rev-vdW-DF2//r²SCAN+rVV10 predicts that the etch step *TiF2 + HF(g) → *TiF2-F + H (on 1 O) (HF splitting its H-F bond) on fluorinated rutile TiO2(110), with 5.2 terminal F and 5.2 bridging F per nm² (at a site where one Ti atom starts bonded to O at 1.86, O at 1.90, O at 1.90, O at 2.02, F at 1.97, F at 1.97 Å, 1.15 nm² cell) (remark: not checked against measurements; other bonds change too; sensitive to the slab's thickness; the surface is metastable, as it has a lower form) has an energy of the same dissociation (from the separated reactants to its lowest product found, which may be bonded otherwise than in the equation) of -1.06 eV.
RPBE//r²SCAN+rVV10 predicts that the etch step HCl(g) → Cl (held as an anion, near the surface but with no covalent bond to it) + H (on 1 O) (HCl splitting its H-Cl bond, starting over Ga and O) on amorphous InGaZnO$_{4}$ surface with an OH density of 6.9 nm⁻² (lateral cell area of 1.16 nm²) (remark: not checked against measurements; one patch of a glass that a learned potential made; other bonds change too; the surface is metastable, as it has a lower form) has an energy of the same dissociation (from the separated reactants to its lowest product found, which may be bonded otherwise than in the equation) of -1.37 eV.
rev-vdW-DF2//r²SCAN+rVV10 predicts that the etch step *ZrF5 + HF(g) → *ZrF5-F + H (on 1 O) (HF splitting its H-F bond) on fluorinated monoclinic ZrO2(-111), with 18.0 F per nm² (periodic slab with a lateral area of 1.33 nm²) (remark: not checked against measurements; other bonds change too; the surface is metastable, as it has a lower form) has an energy of the same dissociation (from the separated reactants to its lowest product found, which may be bonded otherwise than in the equation) of 0.28 eV.
HSE06-D3(BJ)//r²SCAN+rVV10 predicts that the etch step *AlF2 + HF(g) → *AlF2-F + H (on 1 O) (HF splitting its H-F bond) on fluorinated α-Al2O3(0001), with 5.1 terminal F and 5.1 bridging F per nm² (periodic slab with a lateral area of 1.37 nm²) (remark: not checked against measurements; other bonds change too) has an energy of the same dissociation (from the separated reactants to its lowest product found, which may be bonded otherwise than in the equation) of -0.66 eV.